Simulation summary

According to rev-vdW-DF2, AlI on θ-CuAl2(101), Al/Cu termination has a shortest interfacial Al–Cu bond, adsorbate Al to surface Cu of 2.52 Å, a d_min(Al_ads-Al_surf) of 2.74 Å and an aluminum–iodine bond length in the adsorbate of 2.53 Å.